Simulation summary

MS-B86bl run on hexagonal CaCdAsH (P63mc) finished: volume per atom = 20.8 Å³ per atom
DFT-HSE06 run on monoclinic Mg2Nb2O7 (C2/m) finished: volume per atom = 13.5 Å³ per atom
EAM (force field) run on tetragonal W5Ti3 (P-4m2) finished: volume per atom = 16.9 Å³ per atom
DFT-PBEsol run on LaLuS2F2 (C2/m) finished: volume per atom = 17.3 Å³ per atom